crystal  symmetry  method  result
CoPt5  P4/mmm  r2SCAN  reflectance (450 nm) 68 %; reflectance (550 nm) 72 %; reflectance (633 nm) 74 %; reflectance (650 nm) 74 %
Sn(SeO3)2  P21/c  GW (G0W0@r2SCAN)  computed least direct gap 6.22 eV; quasiparticle weight at valence top 0.78; quasiparticle weight at conduction bottom 0.82; computed band gap with spin-orbit coupling 5.97 eV; computed least direct gap with spin-orbit coupling 6.22 eV
Sc2TaPt9  P4/mmm  r2SCAN  mean Bader charge (Sc) 1.72 e; mean Bader charge (Ta) 1.88 e; mean Bader charge (Pt) -0.59 e
Mg2PtBi  P4/mmm  r2SCAN  nearest neighbours (Mg–Pt) 2.74 Å; nearest neighbours (Bi–Bi) 3.25 Å
Y6C3S2  C2/m  r2SCAN  field gradient Vzz (S) -0.48 ×10²¹ V/m²; field gradient's asymmetry (S) 0.16; quadrupole coupling size (S) 0.798 MHz; highest NQR line (S) 0.401 MHz
K2NpTe3  C2/m  r2SCAN+rVV10  electron mass (at 2° from a) 9.1 m_e; electron mass (along b) 12 m_e; electron mass (at 2° from the normal to the ab plane) 38 m_e
Zn3GaO4  I-42m  r2SCAN  volume 12.1 Å³ per atom
CaICl2  P-1  HSE06  computed band gap 2.03 eV